Simulation summary

(0001)-oriented graphite, one impact of a neutral 14 eV Ar atom, incident angle 60° (0° = normal), undeflected path 1.80 Å from one C and 0.95 Å from a second, both in the top layer, sample at 0 K, depths referenced to the topmost host atom, negative outward
functional: r²SCAN molecular dynamics
remark: one trajectory, not a mean
slab kinetic energy at 1.3 fs: 0.00 eV
slab kinetic energy at 9.2 fs: 0.00 eV
slab kinetic energy at 17.1 fs: 0.01 eV
slab kinetic energy at 25.1 fs: 0.04 eV
slab kinetic energy at 33.4 fs: 0.23 eV
slab kinetic energy at 42 fs: 0.60 eV

wurtzite Al0.83Sc0.17N containing 12.5 at.% gadolinium relative to total cations, stress-free, Al34Sc8Gd6N48 SQS supercell, one configuration, monodomain
functional: r²SCAN+rVV10
remark: this method missed its lab check
d33: 15.7 pm/V
d31: -6.2 pm/V
d15: -3.5 pm/V
d33,f (clamped film, along c): 9.16 pm/V